First-principles data

At the DFT-HSE06 level, the sodium-silver pair (Na_Zn–Ag_Zn) in B4 zinc oxide (charge -1, spin 1/2, about Cs symmetry, nucleus: Na with 4 O at 2.17 to 2.25 Å, part of the defect, 2.96 Å from the atom with the most spin) (remark: sensitive to the k-mesh) shows a ²³Na nuclear quadrupole coupling constant of 1.60 MHz, a quadrupole asymmetry parameter of 0.59, a Voronoi atomic spin population ρ of 0.003 electrons and a net s-electron spin within the atom's projector augmented-wave sphere of -0.001 electrons.

According to RPBE//r²SCAN+rVV10, the removal of one surface atom as Nb(g) on initially clean Nb(110) after adsorption of 1.1 I atoms per nm² (cell area 0.92 nm²) (remark: not checked against measurements; an upper bound) has a removal energy at the easiest site found, with any ligands taken from the surface of 7.53 eV.

At the DFT-HSE06 level, the iron-chlorine pair (Fe_Ga–Cl_O) in monoclinic gallium oxide (charge +1, spin 5/2, on the O site with 3 Ga at a mean 1.91 Å and the Ga site with 6 O at a mean 2.00 Å, about C1 symmetry, nucleus: Fe with 5 O at 1.93 to 2.13 Å and 1 Cl at 2.40 Å, part of the defect and with the most spin) shows a Voronoi atomic spin population ρ of 4.276 electrons, a net s-electron spin within the atom's projector augmented-wave sphere of 0.013 electrons, a spin-up minus spin-down p occupation in the atom's PAW sphere of 0.024 electrons and a d contribution to the site's PAW-sphere spin magnetisation of 4.197 electrons.

According to BEEF-vdW on rev-vdW-DF2 geometries, an ordered monolayer of the phosphonic acid C6H2F5O3P (R-PO(OH)2 → RPO3H* + ½ H2, R = pentafluorophenyl) on bare Pt(111) substrate (remark: not checked against measurements; a small difference, which magnifies errors; at one density or more, includes a rearrangement of the surface) has a ΔE_rxn per additional molecule for a coverage change from 3.00 to 3.75 nm⁻² (exothermic if negative) of -1.5 eV and a ΔE_rxn per additional molecule for a coverage change from 3.75 to 4.28 nm⁻² (exothermic if negative) of 1.3 eV.

At the optB88-vdW//rev-vdW-DF2 level, the HCN* → CN* + H* step on Al-terminated D0₂₃-ZrAl3(110) (remark: not checked against measurements) shows a reaction energy with each species adsorbed separately of 0.27 eV.

According to HISS, carbon substituting for oxygen (C_O) in rock-salt magnesium oxide (total magnetic moment 1 μB for q = +3 and 2 μB for q = +2, metastable configuration at q = +3) (remark: it has rearranged away from the named sites; one charge is never the lowest (negative U); such values missed their lab check) has a lattice relaxation energy in charge state +3, starting from the relaxed structure of charge state +2 of 1.99 eV and a lattice relaxation energy in charge state +2, starting from the relaxed structure of charge state +3 of 2.65 eV.

According to LC-ωPBE-D3(BJ)/SMD//B3LYP-D4, the aqueous reaction HOCl + GeH(OH)(SiH3)2 → HCl + GeH(OH)(SiH3)(OSiH3) (undissociated molecules at 1 mol/L in pure water, no explicit solvent) (remark: checked against only a few measurements) has a Gibbs free energy change for the reaction at 25 °C of -360.2 kJ/mol.

At the transition-state theory on RPBE with r²SCAN+rVV10's prefactor level, a single Cu adatom on Al(111) with Pb in a quarter of its top layer (remark: not checked against measurements; the adatom is metastable, as it's lower once it enters or rearranges the surface; the added element's arrangement is assumed) shows a k_hop per path along the easiest direction (T = 25 °C) of 58 s⁻¹, a k_hop per path along the easiest direction (T = 100 °C) of 8700 s⁻¹, a k_hop per path along the easiest direction (T = 250 °C) of 2.7e+06 s⁻¹ and a k_hop per path along the easiest direction (T = 400 °C) of 6.3e+07 s⁻¹.

At the RPBE//rev-vdW-DF2 level, CH2CH* → CH2C* + H* on Al/Cu-terminated η2-CuAl(001) (axes b < c < a) (remark: not checked against measurements) shows a reaction energy with each species adsorbed separately of 0.50 eV.

According to RPBE on rescaled r²SCAN geometries, interstitial S in RhAl [Pm-3m] (under 1 bar each of H2S and H2, if no compound forms) (remark: not checked against measurements; the small cell strains the interstitial, raising its energy) has a log10 of the sulfur solubility (atoms per host atom) at 100 °C of -75.7, a log10 of the sulfur solubility (atoms per host atom) at 400 °C of -42.9 and a log10 of the sulfur solubility (atoms per host atom) at 800 °C of -27.6.

At the r²SCAN+rVV10 level, the reaction N-SiH2Cl* + N → N-SiHCl* + NH (hydrogen abstraction by a radical; following N-H* + SiH2Cl2 → N-SiH2Cl* + HCl; the grafted Si is bonded to one NH of the surface) on β-Si3N4(0001) with 6.0 NH2 and 6.0 NH per nm² (1.50 nm² cell) (remark: not checked against measurements) shows a ΔE_rxn (separated reactants → separated products) of 0.33 eV, a reaction energy ΔE_r before product desorption, referenced to the separated reactants of 0.09 eV and a volatile by-product desorption energy of 0.24 eV.

At the rev-vdW-DF2 level, the band of the scissor of NH2 bonded to Si (4 modes per cell) at the reacting site before the step N-H* + HfCl4 → N-HfCl3* + HCl on Si(100)-(2×1) surface made up of H–Si–Si–NH2 dimers with all NH2 groups on one side of the row (simulation cell of 1.2 nm²) (remark: not checked against measurements) shows an I_IR per cell (E ⊥ surface) of 33 km/mol.

According to r²SCAN+rVV10, a free-standing fluorite (Fm-3m) CeO2(100) slab with 4 cation layers (clean surface) (remark: not checked against measurements) has an average bond length in cation layer 1 from the surface (averaged over both surfaces) of 2.239 Å and an average bond length in cation layer 2 from the surface (averaged over both surfaces) of 2.327 Å.

According to LC-ωPBE, C_3≡C• near the diamond(111) interface with SiO2 (0.7 Å into the diamond from interface 2, total charge 0, reaction: C• + H2 → C-H + H) (remark: one path at one site in one model; not checked against measurements) has an IS energy referenced to the separated reactants, neutral dangling bond and gas-phase H2 of 0.18 eV, an energy of the transition state with respect to the neutral dangling bond plus free H2 of 0.73 eV, a final-state energy relative to the isolated neutral dangling bond and gas-phase H2 of 0.04 eV and a ΔE_rxn (separated reactants → separated products) of -0.07 eV.

At the HSE06 on r²SCAN+rVV10 geometries level, the ZrSe2 monolayer supported on a polar α-In2Se3-like Al2Se3 monolayer (1×1 on 1×1 supercell, polar layer strained to match, polarization pointing away from ZrSe2, which sits on the sixfold-coordinated side) (remark: not checked against measurements) shows a ΔE_v (ZrSe2 edge minus polar-layer edge) of 1.048 eV, a valence band maximum of ZrSe2 relative to the vacuum level below the polar layer of -4.252 eV, a CB offset of ZrSe2 measured from the polar layer's CB edge of -0.263 eV and an E_C of ZrSe2 relative to E_vac on the polar-layer side of the stack of -3.076 eV.

At the DFT-r2SCAN level, interstitial B at the coincidence interface of tetragonal MoSi2(110) with O-terminated α-quartz SiO2(0001) (one solute atom per 1.59 nm², matched at 9:7 surface cells, rotated by 19°, SiO2 strained by 4.4% and 4%) (remark: this method missed its lab check; an idealized interface, with no sites tried inside the SiO2; the partner has distorted; the conductor would break within itself first; the fracture surfaces are metastable; the bare oxygen-rich face may have a lower form) shows a change in ideal work of separation per segregant atom, Rice-Wang thermodynamic model, segregant on the MoSi2 fracture surface (negative if embrittling) of -0.32 eV and a W_sep(segregated) − W_sep(clean) per unit area, solute on the MoSi2 fracture surface of -0.03 J m-2.

At the DFT-PBEsol level, Pca2₁ HfO2 with an uncompensated oxygen-vacancy concentration of 1.56% of the O sublattice (lattice-matched to the (001) plane of the polar phase at 0% biaxial strain, in its own lowest-energy orientation, Hf32O63 supercell) (remark: not checked against measurements) shows a shortest edge length of the pseudo-cubic unit cell of 5.017 Å, an intermediate axis length of the pseudocubic unit cell of 5.033 Å and a length of the longest pseudocubic cell edge of 5.227 Å.

According to DFT-r2SCAN, polar o-HfO2 with 6.25% of the cations replaced by Nd and 1.56% of the O sites left vacant as compensation (+2% biaxially strained (111) film, disorder represented by a single Hf30Nd2O63 SQS, concerted polarization flip via Pbcm as the oxygens pass between cations from one side of their plane to the other) (remark: the same calculation in r2SCAN+rVV10 missed its lab check; real films switch at far lower fields) has a forward intrinsic coercive field (maximum-slope estimate from the switching path) of 19.5 MV/cm and a theoretical intrinsic coercivity from the steepest slope of the polarization-reversal path, backward of 18.6 MV/cm.

At the HISS level, As on Zr's site in monoclinic ZrO2 [P21/c] (net spin 0 μB at charge +1 and 1 μB at charge 0) (remark: one charge is never the lowest (negative U)) shows a mass-weighted displacement ΔQ between charge states +1 and 0 of 5.06 amu^½ Å and a peak atomic displacement for the +1/0 charge-state pair of 0.70 Å.

At the LAK on r²SCAN geometries level, Si3Ge (P-4m2) with a substitutional Bi concentration of 3.8×10²⁰/cm³ (1.04% of Si lattice sites) (ordered alloy, periodic neutral dopants, site beside 2 Si and 2 Ge, undoped r2SCAN lattice, site symmetry mm2, no SOC) (remark: not checked against measurements; another form is close in energy, and other methods may prefer it; the sampled k-points may miss some valleys) shows a Fermi level relative to the conduction band minimum of the undoped host at the same electron concentration with a jellium background of 0.266 eV.

According to DFT-r2SCAN, an In atom (bonded to 4 O at 2.03 to 2.12 Å) in amorphous In-Zn oxide (In:Zn = 5:1) (defect-free, quenched sample 7) (remark: such values missed their lab check, which had only other elements; a learned potential made the glass) has a ¹¹⁵In quadrupole coupling C_Q (eQV_zz/h) of 307 MHz and a η (EFG) of 0.41.

According to transition-state theory on r²SCAN+rVV10, the reaction O-H* + O-InEt2* → (O)2InEt* + C2H6 (later ligand exchange; following O-H* + InEt3 → O-InEt2* + C2H6; the grafted In is bonded to one O and one OH of the surface) on a-SiO2 slab with a surface OH concentration of 4.1 per nm² (simulation cell of area 1.45 nm²) (remark: this method missed its lab check on barriers; one patch of a glass that a learned potential made) has a log10 of the barrier-crossing rate constant (k in s⁻¹) at 100 °C of -2.6, a log10 of the barrier-crossing rate constant (k in s⁻¹) at 200 °C of 0.8, a log10 of the barrier-crossing rate constant (k in s⁻¹) at 300 °C of 2.9 and a log10 of the barrier-crossing rate constant (k in s⁻¹) at 400 °C of 4.5.

According to DFT-HSE06, molybdenum substituting for silicon (Mo_Si) in 3C-silicon carbide [No. 216] (3C polytype, charge 0, spin 1, about Td symmetry, nucleus: Si with 4 C at 1.89 Å, 4.36 Å from the atom with the most spin, mean of 6 alike) has a Voronoi atomic spin population ρ of 0.000 electrons.

At the PBEsol on HSE06 geometries level, substitutional osmium (Os_C) in diamond (carbon) (charge +1, spin 1/2, about D2d symmetry, nucleus: Os with 12 C at 1.83 to 2.59 Å, part of the defect and with the most spin) (remark: transition-metal guests' couplings missed their lab check; not a gapped ground state in this method; much of the isotropic part may be the PAW potential's error; the PAW potential made test molecules' isotropic parts too large; the orbital term is left out, and may be large; the isotropic part lacks core polarization) shows an isotropic part of the ¹⁸⁹Os hyperfine tensor of -61.8 MHz.

At the DFT-HSE06 level, Pd on Cd's site in zinc-blende CdTe [F-43m] (remark: a charge may not be stable) shows a lowest thermodynamically stable charge state of -2 e.

According to RPBE//rev-vdW-DF2, the reaction Mo((CH3)3CN)2(N(CH3)2)2* + H* → Mo((CH3)3CN)2(N(CH3)2)* + HN(CH3)2* on Mo/Si-terminated tetragonal MoSi2(110) (remark: this method puts whole depositions too far uphill) has a reaction energy with each species adsorbed separately of -1.91 eV.

According to harmonic transition-state theory on optB88-vdW//rev-vdW-DF2, the surface step SiH2I2* → SiHI2* + H* on the Ni termination of δ-Ni2Si(100) (cell axes b < a < c) covered beforehand with 2.9 CH2CHCH2 per nm² (A = 1.05 nm²) (remark: the same calculation in rev-vdW-DF2 missed its lab check on clean surfaces' barriers; the layer rearranges into a higher form than its reference, and a lower one may exist; it may split as it lands) has a log₁₀ of the forward rate constant k_f (s⁻¹) at 200 °C of 12.7, a log₁₀ of the forward rate constant k_f (s⁻¹) at 300 °C of 12.8 and a log₁₀ of the forward rate constant k_f (s⁻¹) at 400 °C of 12.8.

According to DFT-HSE06, iridium substituting for tin (Ir_Sn) in ordered inverse spinel zinc orthostannate [No. 91] has a zero-phonon line for electron capture in charge state +1 of 1.78 eV, a structural relaxation energy after a defect of charge +1 captures an electron of 0.75 eV, an average vibrational quantum for electron capture by a centre of charge +1 of 70 meV, a Huang–Rhys factor S (lower bound, electron capture, q = +1) of 10.7, a classical barrier height E_b for radiationless electron capture at defect charge +1 of 0.36 eV and an emission peak energy for radiative electron capture in charge state +1 of 1.03 eV.

According to transition-state theory on r²SCAN+rVV10, the reaction AsH2C(CH3)3(g) → AsHC(CH3)3* + H* (dissociative adsorption; AsHC(CH3)3 goes to the Ge atom and H to the Sn atom) at the two atoms of one dimer (bare Ge and bare Sn) on 2×1-reconstructed Ge(001), otherwise H-terminated (surface supercell of 2.56 nm²) (remark: this method missed its lab check on barriers) has a log10 of the rate constant in s⁻¹ from the adsorbed state at 300 °C of 6.3, a log10 of the rate constant in s⁻¹ from the adsorbed state at 400 °C of 7.3 and a log10 of the rate constant in s⁻¹ from the adsorbed state at 500 °C of 8.0.

According to r²SCAN+rVV10, a single W adatom on Au(111) with both in-plane lattice constants reduced by 3% (remark: a lower site may have been missed; the adatom is metastable, as it's lower once it enters or rearranges the surface) has an energy change on exchange with a surface atom of -2.579 eV.

According to LC-ωPBE-D3(BJ)/SMD//B3LYP-D4, the aqueous cleavage of the Ga-N bond of GaCl2(H2O)-NHGa(OH)2(H2O) (a cluster model of GaN) by H3PO4 (3 further explicit waters, etchant at 1 mol/L, a path on which the metal first binds the new group) (remark: this method missed its lab check; includes the metal's uptake of water; the metal may hold too few waters; forms with a further bridge, which can be much lower, were left out) has a G_rel of the reactant complex (RC) at 25 °C, with the infinitely separated reactants set to zero of -8.7 kJ/mol, a first transition-state free energy referenced to the reactants at infinite separation (gallium–oxygen bond formation, 25 °C) of 14.2 kJ/mol, a G(intermediate) − G(separated reactants) at 25 °C (bond intact, new non-aqua ligand on the metal) of -22.8 kJ/mol, a ΔG of TS2 vs. separated reactants (Ga–N cleavage, 25 °C) of 42.6 kJ/mol and a G_rel of the product complex (25 °C, reference: infinitely separated reactants) of -45.4 kJ/mol.

At the DFT-HSE06 level, gold substituting for gallium (Au_Ga) in wurtzite gallium nitride [No. 186] (charge -1, spin 1/2, about C3v symmetry, nucleus: N with 3 Ga at 1.88 to 1.90 Å and 1 Au at 2.22 Å, 2.22 Å from the atom with the most spin, mean of 3 alike) shows a spin-up minus spin-down p occupation in the atom's PAW sphere of 0.039 electrons.